orthorhombic Tl4O4Cl2IBr in Fmm2 by r²SCAN+D3(BJ) => Γ-point frequency of the computational cell's topmost phonon branch 554.4 cm⁻¹, excess enthalpy over a mechanical mixture of Pmm2 Tl2O2ClBr and Pmm2 Tl2O2ClI -3.532 meV/atom
trigonal ZrTiO2 in P321 by MACE-MPA-0 (machine-learned potential) => Γ-point frequency of the computational cell's topmost phonon branch 541.1 cm⁻¹, excess enthalpy over a mechanical mixture of P-62m TiO and P-62m ZrO 28.98 meV/atom
K2SiN2 in I4/mmm by PBEsol => Γ-point frequency of the computational cell's topmost phonon branch 1225 cm⁻¹
orthorhombic CsRbGeBrCl3 in Imm2 by HSE06 => Γ-point frequency of the computational cell's topmost phonon branch 208.3 cm⁻¹
cubic MgZn7Si4 in P-43m by LDA => Γ-point frequency of the computational cell's topmost phonon branch 376.0 cm⁻¹, excess enthalpy over a mechanical mixture of Fm-3m Mg2Si and Fm-3m Zn2Si 7.009 meV/atom
Ag2O in P42/mnm by PBEsol => Γ-point frequency of the computational cell's topmost phonon branch 414.9 cm⁻¹
monoclinic CdHgZn2Te3Se in Cm by HSE06 => Γ-point frequency of the computational cell's topmost phonon branch 180.0 cm⁻¹, excess enthalpy over a mechanical mixture of P-42m CdHgZn2Se4 and P-42m CdHgZn2Te4 12.52 meV/atom
InGaSTe in P1 by HSE06+D3 => Γ-point frequency of the computational cell's topmost phonon branch 308.7 cm⁻¹